First-principles data

- tetragonal Pb3Hf2TiO9 in P4/mmm, at a pressure of 12 GPa: r2SCANh theoretical VBM–CBM gap 2.78 eV